PET-OMat-S (machine-learned potential) gives CrVO4-type O4PV (-2.4% [100] uniaxial strain) (remark: not the ground state) a strain-induced change in total energy of 4.405 meV atom⁻¹ and an applied uniaxial stress (σ > 0 for tension) of -5.181 GPa.
GGA-PBEsol predicts that hexagonal GePt3Si2Ti3 in P-62m (+2% biaxial (0001) strain at constant perpendicular cell length) has a strain-induced change in total energy of 15.09 meV atom⁻¹ and a mean in-plane stress (negative in compression) of 8.205 GPa.
GGA-PBEsol gives trigonal SeSn3Te2 in P-3m1 (-2.25% biaxial (0001) strain at constant perpendicular cell length) a strain-induced change in total energy of 11.11 meV atom⁻¹ and a mean in-plane stress (negative in compression) of -2.807 GPa.
GGA-PBEsol gives tetragonal KLaO6Sn2 in P4/mmm ((100) biaxial strain, ε = -1.6%) a strain-induced change in total energy of 8.081 meV atom⁻¹ and a mean in-plane stress (negative in compression) of -5.958 GPa.
MS2 gives LiAg3 in P63/mmc (+3% biaxial strain in the (0001) plane, other dimensions held) (remark: doubtful: it includes the strain energy of another functional's geometry) a strain-induced change in total energy of 11.33 meV atom⁻¹.
SevenNet-0 (machine-learned potential) predicts that tetragonal Ag2BaSe2 in I4/mmm ((001) biaxial strain, ε = +2%) has a strain-induced change in total energy of 4.097 meV atom⁻¹ and a mean in-plane stress (negative in compression) of 1.259 GPa.
GGA-PBE gives B2 TiCo in Pm-3m (-2.25% uniaxial strain along [111], other dimensions held) (remark: doubtful) a strain-induced change in total energy of -7.987 meV atom⁻¹ and an applied uniaxial stress (σ > 0 for tension) of -8.315 GPa.
PET-OMAD-S+D3(BJ) (machine-learned potential) gives hexagonal HSeY in P-6m2 (+2.4% [11-20] uniaxial strain) a strain-induced change in total energy of 4.521 meV atom⁻¹ and an applied uniaxial stress (σ > 0 for tension) of 3.759 GPa.
GGA-PBE gives HfZrO4 in P-4m2 (+1.6% biaxial strain in the (001) plane) a strain-induced change in total energy of 9.266 meV atom⁻¹ and a mean in-plane stress (negative in compression) of 8.318 GPa.
MACE-MPA-0 (machine-learned potential) predicts that hexagonal Co2In9K in P6/mmm ((10-10) biaxial strain, ε = +3%) has a strain-induced change in total energy of 7.764 meV atom⁻¹ and a mean in-plane stress (negative in compression) of 1.593 GPa.
GGA-PBE gives cubic calcium fluoride ((001) biaxial strain, ε = -0.5%) a strain-induced change in total energy of 0.672 meV atom⁻¹ and a mean in-plane stress (negative in compression) of -0.869 GPa.
GGA-PBEsol predicts that monoclinic Mg5O6Zn in C2/m ((001) biaxial strain, ε = -1.2%) has a strain-induced change in total energy of 2.998 meV atom⁻¹ and a mean in-plane stress (negative in compression) of -4.226 GPa.
rigid-ion Morse (force field) gives GeSi3O8 in C2/m (+1% biaxial strain in the (100) plane) a strain-induced change in total energy of 3.136 meV atom⁻¹ and a mean in-plane stress (negative in compression) of 5.782 GPa.
GGA-PBEsol predicts that orthorhombic Co3Ni2Si10 in Immm ((001) biaxial strain, ε = -1.5%) (remark: doubtful) has a strain-induced change in total energy of 6.580 meV atom⁻¹.
PET-OMat-S (machine-learned potential) predicts that cubic C4SiSn3 in P-43m ((001) biaxial strain, ε = -0.5%) has a strain-induced change in total energy of 0.579 meV atom⁻¹ and a mean in-plane stress (negative in compression) of -1.277 GPa.
LDA gives orthorhombic Si5Sn3 in Cmm2 (-2% [100] uniaxial strain) a strain-induced change in total energy of 3.650 meV atom⁻¹ and an applied uniaxial stress (σ > 0 for tension) of -2.377 GPa.
bond-order (force field) gives wurtzite cadmium selenide in P63mc (-3% [0001] uniaxial strain) a strain-induced change in total energy of 5.145 meV atom⁻¹ and an applied uniaxial stress (σ > 0 for tension) of -2.042 GPa.
LDA gives trigonal GeSi in P3m1 (+1% [1-100] uniaxial strain) a strain-induced change in total energy of 0.936 meV atom⁻¹ and an applied uniaxial stress (σ > 0 for tension) of 1.540 GPa.
Buckingham (force field) gives titanium dioxide-II ((010) biaxial strain, ε = +2.4%) a strain-induced change in total energy of 13.25 meV atom⁻¹ and a mean in-plane stress (negative in compression) of 8.683 GPa.
revTPSS predicts that monoclinic magnesium germanium nitride (MgGeN2) in P21/c (+2% biaxial (010) strain at constant perpendicular cell length) has a strain-induced change in total energy of 2.627 meV atom⁻¹ and a mean in-plane stress (negative in compression) of 5.814 GPa.
GGA-PBE gives rhombohedral C5Si4Ti in R3m ((11-20) biaxial strain, ε = +2.4%) a strain-induced change in total energy of 18.05 meV atom⁻¹ and a mean in-plane stress (negative in compression) of 10.68 GPa.
PBEsol+D3(BJ) predicts that tetragonal GeO4Si in I41md (+1% [001] uniaxial strain) has a strain-induced change in total energy of 1.338 meV atom⁻¹ and an applied uniaxial stress (σ > 0 for tension) of 5.115 GPa.
GFN1-xTB (tight binding) predicts that NiSi2 in Fm-3m (-4.5% uniaxial strain along [001]) has a strain-induced change in total energy of 1.620 meV atom⁻¹ and an applied uniaxial stress (σ > 0 for tension) of -0.616 GPa.
GGA-PBEsol gives orthorhombic Hf3PbSe8 in Cmmm (+1.5% axial strain along [010] at fixed cross-section) a strain-induced change in total energy of 2.221 meV atom⁻¹ and an applied uniaxial stress (σ > 0 for tension) of 1.755 GPa.
PET-OMAD-S+D3(BJ) (machine-learned potential) gives monoclinic Sb4Se3Te3 in Pm (-1% [100] uniaxial strain) a strain-induced change in total energy of 0.332 meV atom⁻¹ and an applied uniaxial stress (σ > 0 for tension) of -0.389 GPa.
PET-OMat-S (machine-learned potential) gives SnSi3Ge4 in Amm2 (+1.2% shear strain between [100] and [001]) a strain-induced change in total energy of 0.622 meV atom⁻¹ and a stress in shear of 0.665 GPa.
GGA-PBEsol gives rhombohedral Al2BiLaO6 in R32 (+2% biaxial (0001) strain at constant perpendicular cell length) a strain-induced change in total energy of 12.43 meV atom⁻¹ and a mean in-plane stress (negative in compression) of 8.873 GPa.
r²SCAN gives orthorhombic Ag2AuBi2 in Cmce (+2.4% biaxial (100) strain at constant perpendicular cell length) a strain-induced change in total energy of 12.51 meV atom⁻¹ and a mean in-plane stress (negative in compression) of 3.280 GPa.
PET-OMat-S+D3(BJ) (machine-learned potential) predicts that rhombohedral C8Si7Sn in R3m ((0001) biaxial strain, ε = +1%) has a strain-induced change in total energy of 3.376 meV atom⁻¹ and a mean in-plane stress (negative in compression) of 4.914 GPa.
GGA-PBEsol gives monoclinic N7Sc6Y in C2/m ((010) biaxial strain, ε = +2%) a strain-induced change in total energy of 12.67 meV atom⁻¹ and a mean in-plane stress (negative in compression) of 8.658 GPa.
SevenNet-l3i5 (machine-learned potential) gives trigonal AsIn2Sb in P3m1 (+3% biaxial (0001) strain at constant perpendicular cell length) a strain-induced change in total energy of 16.92 meV atom⁻¹ and a mean in-plane stress (negative in compression) of 2.575 GPa.
PBE+rVV10L predicts that trigonal Te in P3121 (-1.5% uniaxial strain along [11-20]) has a strain-induced change in total energy of 0.675 meV atom⁻¹ and an applied uniaxial stress (σ > 0 for tension) of -0.425 GPa.